the aqueous cleavage of the Si-O bond of Si(OH)3-OAs(OH)2 (a cluster model of arsenic-doped oxide) by H2F3⁻ (3 further explicit waters, etchant at 1 mol/L, associative path) was studied in ωB97M-V/SMD//B3LYP-D4 (remark: this method missed its lab check), where its gas-phase electronic part of the Gibbs energy barrier at 25 °C equals -122.5 kJ/mol, its continuum solvation part of the Gibbs energy barrier at 25 °C equals 102.2 kJ/mol, its zero-point part of the Gibbs energy barrier at 25 °C equals 10.8 kJ/mol, its thermal enthalpy part of the Gibbs energy barrier at 25 °C equals -3.9 kJ/mol and its entropic (-TΔS) part of the Gibbs energy barrier at 25 °C equals 64.8 kJ/mol.
the H2O2-induced oxidation in water of the Zn–Se linkage in a Zn(OH)(H2O)2–SeH cluster representing ZnSe (reactants plus 3 explicit H2O, etchant conc. 1 M, multistep oxidative route) was studied in ωB97M-V/SMD//B3LYP-D4 (remark: this method missed its lab check; probably too high, as this functional overestimates saddles with a long O-O bond; the metal has fewer neighbors than in many solids, so may react far more easily than its film; the metal may hold too few waters; ωB97M-V's barriers on metals are below measured ones), where its gas-phase electronic part of the Gibbs energy barrier at 25 °C equals 125.9 kJ/mol, its continuum solvation part of the Gibbs energy barrier at 25 °C equals 0.5 kJ/mol, its zero-point part of the Gibbs energy barrier at 25 °C equals -9.8 kJ/mol, its thermal enthalpy part of the Gibbs energy barrier at 25 °C equals 0.7 kJ/mol and its entropic (-TΔS) part of the Gibbs energy barrier at 25 °C equals -0.3 kJ/mol.
Si-H cleavage by OH⁻(aq) in SiH(SiH3)(OH)-H (cluster model for Si) (1 M etchant, 3 more waters treated explicitly, associative channel) was studied in ωB97M-V/SMD//B3LYP-D4 (remark: this method missed its lab check), where its gas-phase electronic part of the Gibbs energy barrier at 25 °C equals 49.9 kJ/mol, its continuum solvation part of the Gibbs energy barrier at 25 °C equals -2.4 kJ/mol, its zero-point part of the Gibbs energy barrier at 25 °C equals -3.6 kJ/mol, its thermal enthalpy part of the Gibbs energy barrier at 25 °C equals -4.9 kJ/mol and its entropic (-TΔS) part of the Gibbs energy barrier at 25 °C equals 12.4 kJ/mol.
HF2⁻ cleavage of Si-C in SiF3-CH2F(aq), a cluster model of a low-κ film as made or after plasma (1 M etchant, 3 more waters treated explicitly, associative channel) was studied in ωB97M-V/SMD//B3LYP-D4 (remark: this method missed its lab check), where its gas-phase electronic part of the Gibbs energy barrier at 25 °C equals 164.8 kJ/mol, its continuum solvation part of the Gibbs energy barrier at 25 °C equals -67.7 kJ/mol, its zero-point part of the Gibbs energy barrier at 25 °C equals -6.9 kJ/mol, its thermal enthalpy part of the Gibbs energy barrier at 25 °C equals -3.0 kJ/mol and its entropic (-TΔS) part of the Gibbs energy barrier at 25 °C equals 8.2 kJ/mol.
the aqueous cleavage of the Ge-H bond of Ge(GeH3)3-H (a cluster model of germanium) by HF2⁻ with NH4⁺ (3 further explicit waters, etchant at 1 mol/L, its parts already together, direct path with no adduct) was studied in ωB97M-V/SMD//B3LYP-D4 (remark: this method missed its lab check; ωB97M-V's barriers for Ge and SiGe are far above those from measured etch rates), where its gas-phase electronic part of the Gibbs energy barrier at 25 °C equals 114.5 kJ/mol, its continuum solvation part of the Gibbs energy barrier at 25 °C equals -31.5 kJ/mol, its zero-point part of the Gibbs energy barrier at 25 °C equals -1.9 kJ/mol, its thermal enthalpy part of the Gibbs energy barrier at 25 °C equals 3.9 kJ/mol and its entropic (-TΔS) part of the Gibbs energy barrier at 25 °C equals 47.7 kJ/mol.
the aqueous-phase reaction of GeH3-OH with F⁻ that breaks the Ge–O bond (1 M etchant, 3 more waters treated explicitly, associative channel) was studied in ωB97M-V/SMD//B3LYP-D4 (remark: this method missed its lab check; rough, as its top isn't a saddle), where its gas-phase electronic part of the Gibbs energy barrier at 25 °C equals 38.1 kJ/mol, its continuum solvation part of the Gibbs energy barrier at 25 °C equals -5.5 kJ/mol and its zero-point part of the Gibbs energy barrier at 25 °C equals 5.1 kJ/mol.
the Si-H bond cleavage of cluster Si(GeH3)3-H (SiGe model) by F⁻(aq) with NH4⁺(aq) (3 additional explicit water molecules, 1 M preassociated etchant, associative pathway) was studied in ωB97M-V/SMD//B3LYP-D4 (remark: this method missed its lab check), where its gas-phase electronic part of the Gibbs energy barrier at 25 °C equals 44.1 kJ/mol, its continuum solvation part of the Gibbs energy barrier at 25 °C equals 20.2 kJ/mol, its zero-point part of the Gibbs energy barrier at 25 °C equals -7.7 kJ/mol, its thermal enthalpy part of the Gibbs energy barrier at 25 °C equals 4.7 kJ/mol and its entropic (-TΔS) part of the Gibbs energy barrier at 25 °C equals 44.0 kJ/mol.
Within ωB97M-V/SMD//B3LYP-D4, aqueous Si-N scission with the H3PO4/H3O⁺ pair as the etchant (Si(CH3)(NH2)2-NHSiH3 cluster for SiCN) (3 additional explicit water molecules, 1 M preassociated etchant, associative pathway) (remark: this method missed its lab check; probably overstates the barrier, as another protonated group would leave first; ωB97M-V's Si-N barriers are far below those from measured etch rates) is found to have a gas-phase electronic part of the Gibbs energy barrier at 25 °C of 160.0 kJ/mol, a continuum solvation part of the Gibbs energy barrier at 25 °C of -109.0 kJ/mol, a zero-point part of the Gibbs energy barrier at 25 °C of -4.9 kJ/mol, a thermal enthalpy part of the Gibbs energy barrier at 25 °C of -0.2 kJ/mol and an entropic (-TΔS) part of the Gibbs energy barrier at 25 °C of -0.7 kJ/mol.
the aqueous oxidation of the Si-H bond of SiH2(CH3)-H (a cluster model of hydrogen-rich SiC or SiCO) by H2O2 (oxidation in a single elementary step, 1 molar etchant, 3 more waters included explicitly) was studied in ωB97M-V/SMD//B3LYP-D4 (remark: this method missed its lab check), where its gas-phase electronic part of the Gibbs energy barrier at 25 °C equals 82.8 kJ/mol, its continuum solvation part of the Gibbs energy barrier at 25 °C equals 19.2 kJ/mol, its zero-point part of the Gibbs energy barrier at 25 °C equals -1.8 kJ/mol, its thermal enthalpy part of the Gibbs energy barrier at 25 °C equals 0.2 kJ/mol and its entropic (-TΔS) part of the Gibbs energy barrier at 25 °C equals 43.4 kJ/mol.
Within ωB97M-V/SMD//B3LYP-D4, hydrolytic cleavage of the hafnium–oxygen bond of the HfO2 model compound Hf(OH)F2-OHf(OH)3 by H2O in an aqueous medium (pure-water hydrolysis, 3 explicit water molecules added) (remark: this method missed its lab check; the metal has fewer neighbors than in many solids, so may react far more easily than its film; the metal may hold too few waters; ωB97M-V's barriers on metals are below measured ones; forms with a further bridge, which can be much lower, were left out) is found to have a gas-phase electronic part of the Gibbs energy barrier at 25 °C of 75.8 kJ/mol, a continuum solvation part of the Gibbs energy barrier at 25 °C of -14.8 kJ/mol, a zero-point part of the Gibbs energy barrier at 25 °C of -1.0 kJ/mol, a thermal enthalpy part of the Gibbs energy barrier at 25 °C of -2.8 kJ/mol and an entropic (-TΔS) part of the Gibbs energy barrier at 25 °C of 5.6 kJ/mol.
Within ωB97M-V/SMD//B3LYP-D4, peroxyacetic acid oxidation of the Ge-Ge bond in Ge(GeH3)(SiH3)(OH)-GeH3, a cluster model of SiGe, in water (oxidation in a single elementary step, 1 molar etchant, 3 more waters included explicitly) (remark: this method missed its lab check; ωB97M-V's barriers for Ge and SiGe are far above those from measured etch rates) is found to have a gas-phase electronic part of the Gibbs energy barrier at 25 °C of 44.2 kJ/mol, a continuum solvation part of the Gibbs energy barrier at 25 °C of 14.9 kJ/mol and a thermal enthalpy part of the Gibbs energy barrier at 25 °C of -0.7 kJ/mol.
Within ωB97M-V/SMD//B3LYP-D4, the aqueous cleavage of the Sc-O bond of Sc(OH)2(H2O)-OSi(OH)3 (a cluster model of a silicate of Sc) by HF2⁻ (3 further explicit waters, etchant at 1 mol/L, a path on which the metal first binds the new group) (remark: this method missed its lab check; the metal has fewer neighbors than in many solids, so may react far more easily than its film; the metal may hold too few waters; ωB97M-V's barriers on metals are below measured ones; forms with a further bridge, which can be much lower, were left out) is found to have a gas-phase electronic part of the Gibbs energy barrier at 25 °C of 25.8 kJ/mol, a continuum solvation part of the Gibbs energy barrier at 25 °C of 20.1 kJ/mol, a zero-point part of the Gibbs energy barrier at 25 °C of -3.5 kJ/mol, a thermal enthalpy part of the Gibbs energy barrier at 25 °C of -3.7 kJ/mol and an entropic (-TΔS) part of the Gibbs energy barrier at 25 °C of 7.3 kJ/mol.
Within ωB97M-V/SMD//B3LYP-D4, HF-induced splitting of GaF2(H2O)-NHGa(OH)2(H2O) (GaN model cluster) at its Ga–N bond under aqueous conditions (3 additional explicit H₂O, etchant at 1 mol L⁻¹, path starting with binding of the new group at the metal center) (remark: this method missed its lab check; the metal has fewer neighbors than in many solids, so may react far more easily than its film; the metal may hold too few waters; ωB97M-V's barriers on metals are below measured ones; forms with a further bridge, which can be much lower, were left out) is found to have a gas-phase electronic part of the Gibbs energy barrier at 25 °C of 48.9 kJ/mol, a continuum solvation part of the Gibbs energy barrier at 25 °C of 10.8 kJ/mol, a zero-point part of the Gibbs energy barrier at 25 °C of -4.4 kJ/mol, a thermal enthalpy part of the Gibbs energy barrier at 25 °C of -0.8 kJ/mol and an entropic (-TΔS) part of the Gibbs energy barrier at 25 °C of 2.7 kJ/mol.
Within ωB97M-V/SMD//B3LYP-D4, H3PO4-mediated Si–N bond breaking with H3O⁺ participation in the Si(NH2)2(OH)-N(SiH3)2 cluster model of SiN_x in aqueous media (3 additional explicit water molecules, 1 M preassociated etchant, associative pathway) (remark: this method missed its lab check; probably overstates the barrier, as another protonated group would leave first; ωB97M-V's Si-N barriers are far below those from measured etch rates) is found to have a gas-phase electronic part of the Gibbs energy barrier at 25 °C of 12.3 kJ/mol, a continuum solvation part of the Gibbs energy barrier at 25 °C of 32.2 kJ/mol, a zero-point part of the Gibbs energy barrier at 25 °C of -9.5 kJ/mol, a thermal enthalpy part of the Gibbs energy barrier at 25 °C of -2.5 kJ/mol and an entropic (-TΔS) part of the Gibbs energy barrier at 25 °C of 6.3 kJ/mol.
Within ωB97M-V/SMD//B3LYP-D4, the aqueous-phase hydrolysis of the Si-O linkage by H3O⁺ in the Si(OH)2F-OSi(OH)3 cluster representing SiO2 (no extra explicit H2O, [etchant] = 1 M, associative mechanism) (remark: this method missed its lab check; with so few waters the barrier may be far off) is found to have a gas-phase electronic part of the Gibbs energy barrier at 25 °C of 100.1 kJ/mol, a continuum solvation part of the Gibbs energy barrier at 25 °C of -7.5 kJ/mol, a zero-point part of the Gibbs energy barrier at 25 °C of -3.0 kJ/mol, a thermal enthalpy part of the Gibbs energy barrier at 25 °C of -0.5 kJ/mol and an entropic (-TΔS) part of the Gibbs energy barrier at 25 °C of 3.0 kJ/mol.
the aqueous oxidation of the Si-Si bond of SiH(OH)2-SiH3 (a cluster model of silicon) by peracetic acid with HF (3 further explicit waters, etchant at 1 mol/L, its parts already together, multistep oxidation) was studied in ωB97M-V/SMD//B3LYP-D4 (remark: this method missed its lab check), where its gas-phase electronic part of the Gibbs energy barrier at 25 °C equals 20.4 kJ/mol, its continuum solvation part of the Gibbs energy barrier at 25 °C equals -1.7 kJ/mol, its zero-point part of the Gibbs energy barrier at 25 °C equals 2.9 kJ/mol, its thermal enthalpy part of the Gibbs energy barrier at 25 °C equals 1.5 kJ/mol and its entropic (-TΔS) part of the Gibbs energy barrier at 25 °C equals 46.9 kJ/mol.